Computed values

We ran r2SCAN meta-GGA on a neutral Pd vacancy (4-fold site) in Y₂Pd₃AgAl₄ in No. 115 (cell size N_atoms = 30) and found that its DOS within ~0.4 eV of EF is 0.576 states/eV per atom. When Sr₂CaAl₉ in No. 166 is calculated with HISS, the DOS within ~0.4 eV of EF is 0.325 states/eV per atom. We ran r2SCAN meta-GGA on Pt substituting for Ni in MnFePdNi in P3m1 (25% Pt) and found that its DOS within ~0.4 eV of EF is 0.629 states/eV per atom, its degree of spin polarisation around EF is -31.82 % and its maximum spin magnetic moment on a single atom is 3.439 μ_B. When a Ge dopant on a Ga site in Zr₂GaC in No. 160 (1 of 7 replaced) is calculated with DFT (PBEsol), the DOS within ~0.4 eV of EF is 0.423 states/eV per atom. When TaSnSe₂ in No. 194 is calculated with HISS (remark: doubtful), the DOS within ~0.4 eV of EF is 0.311 states/eV per atom. When Hg substituting for Ga in InGaS2 in I4/mcm (1 in 8) is calculated with SOGGA11, the DOS within ~0.4 eV of EF is 0.185 states/eV per atom. When SrPtGa₃ in No. 107 is calculated with r2SCAN meta-GGA, the DOS within ~0.4 eV of EF is 0.397 states/eV per atom. We ran WC on a neutral Cu vacancy in Mg₄Rh₂AuCu in No. 166 (cell size N_atoms = 32) and found that its DOS within ~0.4 eV of EF is 0.371 states/eV per atom. When Au substituting for Cu (site 1 of 8) in RuCu8Al3 in P3m1 (3.12% Au) is calculated with r2SCAN meta-GGA, the DOS within ~0.4 eV of EF is 0.352 states/eV per atom. When AlB2-type YB₂ in No. 191 is calculated with DFT-LDA, the DOS within ~0.4 eV of EF is 0.341 states/eV per atom. We ran HSE06 hybrid DFT on a neutral Ar interstitial in Sc3NiAl5 in P31m (27-atom cell) and found that its DOS within ~0.4 eV of EF is 0.285 states/eV per atom. We ran AM05 on a Zn dopant on a Pd site in Nb₂Pd₄InGa in No. 47 (1 of 16 replaced) and found that its DOS within ~0.4 eV of EF is 0.655 states/eV per atom. When a neutral Mg vacancy in Mg2CoAl3 in P63/mmc (36-atom cell) is calculated with r²SCAN+rVV10, the DOS within ~0.4 eV of EF is 0.511 states/eV per atom. We ran r2SCAN meta-GGA on Al substituting for Si in Co3Si in Fm-3m (1 in 8) and found that its DOS within ~0.4 eV of EF is 0.593 states/eV per atom, its degree of spin polarisation around EF is -46.17 %, its total spin moment ms of the cell is 35.7 μ_B and its maximum spin magnetic moment on a single atom is 1.928 μ_B. We ran rev-vdW-DF2 on a neutral Pt-on-Ta antisite in Ta₄FePt in No. 124 (cell size N_atoms = 24) and found that its DOS within ~0.4 eV of EF is 0.889 states/eV per atom. When an As dopant on a Ge site (site 2 of 4) in Sc₂Nb₃Ge₃ in No. 38 (1 of 12 replaced) is calculated with r2SCAN meta-GGA, the DOS within ~0.4 eV of EF is 0.498 states/eV per atom. When a neutral Ru-on-vanadium antisite in Sc₄VRu₅ in No. 123 (cell size N_atoms = 40) is calculated with HSE06 hybrid DFT, the DOS within ~0.4 eV of EF is 0.441 states/eV per atom. We ran DFT (PBEsol) on Sn substituting for Si in Sc3SiC in Pm-3m (1 in 8) and found that its DOS within ~0.4 eV of EF is 0.424 states/eV per atom. We ran r2SCAN meta-GGA on a Ga dopant on an Al site in CaZn₄Al₂ in No. 139 (1 of 8 replaced) and found that its DOS within ~0.4 eV of EF is 0.369 states/eV per atom. We ran HSE06 hybrid DFT on a neutral Ti vacancy (site 1 of 2) in ScTi₃ in No. 59 (cell size N_atoms = 32) and found that its DOS within ~0.4 eV of EF is 0.802 states/eV per atom. When PbSO in P213 is calculated with r2SCAN meta-GGA (remark: doubtful: the average over energy may be far from the value at the Fermi level itself, and can even change the other way), the DOS within ~0.4 eV of EF is 0.600 states/eV per atom. We ran r2SCAN meta-GGA on Zr₂Pd₂Cu₂GaAl in No. 115 and found that its DOS within ~0.4 eV of EF is 0.393 states/eV per atom. We ran r²SCAN+rVV10 on a neutral Ga vacancy in MgRhGa in No. 157 (cell size N_atoms = 27) and found that its DOS within ~0.4 eV of EF is 0.390 states/eV per atom. We ran r2SCAN meta-GGA on a Bi dopant on a Sn site in ordered Sn₀.₁₂₅Ge₀.₈₇₅ in No. 12 (1 of 4 replaced) and found that its DOS within ~0.4 eV of EF is 0.148 states/eV per atom.